{"formula": "wurtzite GaN with Gd on 8.33% of the cation sites", "case": "(0001) film at -2% biaxial strain, one quasi-random Ga44Gd4N48 cell, lowest unconstrained path found for polarization reversal in 48 formula units", "xc": "HSE06 on r2SCAN+rVV10 geometries", "remark": "not checked against measurements", "activation barrier for ferroelectric switching [meV per formula unit]": 95.0}
{"formula": "wurtzite AlN co-doped with Ca (4.17% of cation sites) and Si (4.17% of cation sites)", "case": "zero pressure, single Al44Ca2Si2N48 SQS realization, uniform (no nucleation or domain walls) switching through the layered hexagonal structure", "xc": "PBEsol", "remark": "not checked against measurements", "activation barrier for ferroelectric switching [meV per formula unit]": 210.3, "ΔE between final and initial polarization states, E_final − E_initial, with dopants kept on their original sites [meV per formula unit]": 2.5, "ferroelectric polarization P_s along c, half of the total reversal 2P_s [μC cm⁻²]": 132.5}
{"formula": "polar o-ZrO2 co-doped with cation-site Ga (6.25%) and anion-site F (3.12%)", "case": "stress-free, single Zr30Ga2O62F2 special quasirandom structure, lowest-barrier path found without constraints for polarization reversal in 32 formula units", "xc": "LDA", "remark": "not checked against measurements; its saddle is one of uniform reversal", "activation barrier for ferroelectric switching [meV per formula unit]": 34.1}
{"formula": "Pca21 Sr:ZrO2 (6.25% Sr on the cation sublattice, 3.12% compensating V_O on the O sublattice, dopants filling adjacent (001) cation planes in sequence)", "case": "Zr30Sr2O62 cell at zero stress, most favorable ferroelectric switching path found without constraints in 32 formula units", "xc": "HSE06 on r2SCAN+rVV10 geometries", "remark": "not checked against measurements", "activation barrier for ferroelectric switching [meV per formula unit]": 63.3}
{"formula": "hexagonal wurtzite Al0.75Sc0.25N with a cation-site Mg fraction of 4.17% and an anion-site O fraction of 4.17%", "case": "stress-free, single Al34Sc12Mg2N46O2 special quasirandom structure, lowest-barrier path found without constraints for polarization reversal in 48 formula units", "xc": "r2SCAN+rVV10", "remark": "not checked against measurements", "activation barrier for ferroelectric switching [meV per formula unit]": 73.0}
{"formula": "Hf0.5Zr0.5O2 with tungsten on 6.25% of its cation sites and charge-compensating vacancies on 3.12% of its cation sites, in the polar orthorhombic Pca2_1 phase", "case": "unstressed, one Zr15Hf14W2O64 SQS, uniform polarization inversion, SA-type oxygen displacement across the cation planes, Pbcm structure on the path", "xc": "PBEsol", "remark": "not checked against measurements", "activation barrier for ferroelectric switching [meV per formula unit]": 143.9, "ΔE between final and initial polarization states, E_final − E_initial, with dopants kept on their original sites [meV per formula unit]": 2.8, "ferroelectric polarization P_s along c, half of the total reversal 2P_s [μC cm⁻²]": 66.9}
{"formula": "HfO2 with tungsten on 6.25% of its cation sites and charge-compensating vacancies on 3.12% of its cation sites, in the polar orthorhombic Pca2_1 phase", "case": "zero external stress, single Hf29W2O64 SQS cell, concerted ferroelectric switching via tetragonal geometry", "xc": "HSE06 on r2SCAN+rVV10 geometries", "remark": "not checked against measurements; the tetragonal structure is distorted", "activation barrier for ferroelectric switching [meV per formula unit]": 55.8}
{"formula": "wurtzite AlN with Ca on 8.33% of the cation sites and Ta on 4.17% of the cation sites", "case": "stress-free, one quasi-random Al42Ca4Ta2N48 cell, lowest unconstrained path found for polarization reversal in 48 formula units", "xc": "r2SCAN", "remark": "not checked against measurements", "activation barrier for ferroelectric switching [meV per formula unit]": 67.4}
{"formula": "Pca2_1 ZrO2:(Gd,Sc) with 6.25% Gd and 6.25% Sc on the cation sublattice and 3.12% charge-compensating V_O on the O sublattice", "case": "stress-free, single Zr28Gd2Sc2O62 special quasirandom structure, lowest-barrier path found without constraints for polarization reversal in 32 formula units", "xc": "PBEsol", "remark": "not checked against measurements; a more distorted form of the stress-free polar phase is lower", "activation barrier for ferroelectric switching [meV per formula unit]": 18.0}
{"formula": "Ce-doped polar orthorhombic ZrO2 (Pca2₁) with Ce on 6.25% of cation sites", "case": "(111) layer under equibiaxial strain of -3%, one Zr30Ce2O64 special quasi-random cell, domain-wall-free polarization reversal through the tetragonal phase", "xc": "r2SCAN", "remark": "not checked against measurements", "activation barrier for ferroelectric switching [meV per formula unit]": 23.1, "ΔE between final and initial polarization states, E_final − E_initial, with dopants kept on their original sites [meV per formula unit]": 10.5, "ferroelectric polarization P_s along c, half of the total reversal 2P_s [μC cm⁻²]": 54.0}
{"formula": "hexagonal wurtzite GaN with a cation-site Zn fraction of 2.08% and an anion-site O fraction of 2.08%", "case": "zero pressure, single Ga47ZnN47O SQS realization, uniform (no nucleation or domain walls) switching through the layered hexagonal structure", "xc": "LDA", "remark": "not checked against measurements", "activation barrier for ferroelectric switching [meV per formula unit]": 473.8, "ΔE between final and initial polarization states, E_final − E_initial, with dopants kept on their original sites [meV per formula unit]": 0.0}
{"formula": "polar orthorhombic (Pca21) HfO2 with Zr on 25% of the cation sites, with the dopants filling adjacent cation planes in turn, normal to the polar phase's b axis", "case": "stress-free, Hf24Zr8O64 cell, uniform polarization reversal through the tetragonal structure", "xc": "HSE06 on r2SCAN+rVV10 geometries", "remark": "not checked against measurements", "activation barrier for ferroelectric switching [meV per formula unit]": 70.1}
{"formula": "Pca2₁ Hf0.5Zr0.5O2 with 6.25% Y on cation sites, compensated by vacancies on 1.56% of O sites", "case": "Hf15Zr15Y2O63 SQS (one configuration), (001) film strained biaxially by +2%, collective polarization reversal, anions crossing the cation planes, Pbcm-mediated", "xc": "r2SCAN+rVV10", "remark": "not checked against measurements", "activation barrier for ferroelectric switching [meV per formula unit]": 152.4, "ΔE between final and initial polarization states, E_final − E_initial, with dopants kept on their original sites [meV per formula unit]": 4.5, "ferroelectric polarization P_s along c, half of the total reversal 2P_s [μC cm⁻²]": 69.1}
{"formula": "polar orthorhombic (Pca21) ZrO2 with Sn on 25% of the cation sites", "case": "stress-free, one quasi-random Zr24Sn8O64 cell, uniform polarization reversal with the polar and spacer layers swapping roles", "xc": "r2SCAN+rVV10", "remark": "not checked against measurements", "activation barrier for ferroelectric switching [meV per formula unit]": 15.1, "ΔE between final and initial polarization states, E_final − E_initial, with dopants kept on their original sites [meV per formula unit]": -5.6, "ferroelectric polarization P_s along c, half of the total reversal 2P_s [μC cm⁻²]": 36.8}
{"formula": "wurtzite AlN with Y on 8.33% of the cation sites, with the dopants filling whole columns along c", "case": "stress-free, Al44Y4N48 cell, lowest unconstrained path found for polarization reversal in 48 formula units", "xc": "HSE06 on r2SCAN+rVV10 geometries", "remark": "not checked against measurements", "activation barrier for ferroelectric switching [meV per formula unit]": 79.5}
{"formula": "polar orthorhombic ZrO2 containing Sn on 6.25% of cation sites and uncompensated V_O on 1.56% of O sites", "case": "zero external stress, single Zr30Sn2O63 SQS cell, concerted ferroelectric switching via tetragonal geometry", "xc": "r2SCAN+rVV10", "remark": "not checked against measurements", "activation barrier for ferroelectric switching [meV per formula unit]": 39.3, "ΔE between final and initial polarization states, E_final − E_initial, with dopants kept on their original sites [meV per formula unit]": 28.0, "ferroelectric polarization P_s along c, half of the total reversal 2P_s [μC cm⁻²]": 47.7}
{"formula": "Ge-doped polar orthorhombic Hf0.5Zr0.5O2 (Pca2₁) with Ge on 3.12% of cation sites", "case": "unstressed, one Zr16Hf15GeO64 SQS, uniform polarization inversion, SA-type oxygen displacement across the cation planes, Pbcm structure on the path", "xc": "PBEsol", "remark": "not checked against measurements", "activation barrier for ferroelectric switching [meV per formula unit]": 152.5, "ΔE between final and initial polarization states, E_final − E_initial, with dopants kept on their original sites [meV per formula unit]": 0.1, "ferroelectric polarization P_s along c, half of the total reversal 2P_s [μC cm⁻²]": 71.0}
{"formula": "wurtzite AlN containing 8.33 at.% scandium relative to total cations", "case": "(0001)-oriented film at -2% epitaxial strain, biaxial, one Al44Sc4N48 special quasirandom structure, uniform switching through the hexagonal layered (h-BN-type) phase", "xc": "r2SCAN+rVV10", "remark": "not checked against measurements", "activation barrier for ferroelectric switching [meV per formula unit]": 548.7, "ΔE between final and initial polarization states, E_final − E_initial, with dopants kept on their original sites [meV per formula unit]": 0.0}
{"formula": "wurtzite AlN co-doped with Mg (8.33% of cation sites) and Hf (8.33% of cation sites)", "case": "zero pressure, single Al40Mg4Hf4N48 SQS realization, uniform (no nucleation or domain walls) switching through the layered hexagonal structure", "xc": "PBEsol", "remark": "not checked against measurements", "activation barrier for ferroelectric switching [meV per formula unit]": 121.7, "ΔE between final and initial polarization states, E_final − E_initial, with dopants kept on their original sites [meV per formula unit]": 4.3, "ferroelectric polarization P_s along c, half of the total reversal 2P_s [μC cm⁻²]": 122.9}
{"formula": "wurtzite GaN containing 25 at.% erbium relative to total cations", "case": "zero pressure, single Ga36Er12N48 SQS realization, uniform (no nucleation or domain walls) switching through the layered hexagonal structure", "xc": "r2SCAN+rVV10", "remark": "not checked against measurements", "activation barrier for ferroelectric switching [meV per formula unit]": 309.4, "ΔE between final and initial polarization states, E_final − E_initial, with dopants kept on their original sites [meV per formula unit]": 8.5, "ferroelectric polarization P_s along c, half of the total reversal 2P_s [μC cm⁻²]": 114.8}
{"formula": "wurtzite Al0.75Sc0.25N with La on 16.7% of the cation sites", "case": "(0001) film at +2% biaxial strain, one quasi-random Al28Sc12La8N48 cell, lowest unconstrained path found for polarization reversal in 48 formula units", "xc": "r2SCAN", "remark": "not checked against measurements", "activation barrier for ferroelectric switching [meV per formula unit]": 17.7}
{"formula": "polar orthorhombic (Pca21) ZrO2 with La on 3.12% of the cation sites, Al on 3.12% of the cation sites and compensating vacancies on 1.56% of the O sites", "case": "stress-free, one quasi-random Zr30LaAlO63 cell, lowest unconstrained path found for polarization reversal in 32 formula units", "xc": "HSE06 on r2SCAN+rVV10 geometries", "remark": "not checked against measurements", "activation barrier for ferroelectric switching [meV per formula unit]": 15.1}
{"formula": "wurtzite GaN with Sc on 16.7% of the cation sites", "case": "(0001) film at +3% biaxial strain, one quasi-random Ga40Sc8N48 cell, uniform polarization reversal through the layered hexagonal structure", "xc": "r2SCAN+rVV10", "remark": "not checked against measurements", "activation barrier for ferroelectric switching [meV per formula unit]": 300.0, "ΔE between final and initial polarization states, E_final − E_initial, with dopants kept on their original sites [meV per formula unit]": 0.0}
{"formula": "hafnium-doped wurtzite GaN (12.5% of the cation sites) with 4.17% compensating cation vacancies", "case": "stress-free, single Ga40Hf6N48 special quasirandom structure, lowest-barrier path found without constraints for polarization reversal in 48 formula units", "xc": "r2SCAN+rVV10", "remark": "not checked against measurements", "activation barrier for ferroelectric switching [meV per formula unit]": 87.6}